When wurtzite GaN with Sc on 25% of the cation sites ((0001) film at +2% biaxial strain, one quasi-random Ga36Sc12N48 cell, uniform polarization reversal through the layered hexagonal structure) is calculated with GGA-PBEsol, the spontaneous polarization Ps (half the switched charge along c) is 111.7 μC cm⁻².
When wurtzite-type AlN ((0001) film, -3% biaxial strain, homogeneous polarization switching via the h-BN-like structure) is calculated with r2SCAN+rVV10, the spontaneous polarization Ps (half the switched charge along c) is 149.8 μC cm⁻², the average displacement of the anions with respect to the cations is 1.277 Å and the average dynamical charge per anion along the switching path is -2.90 e.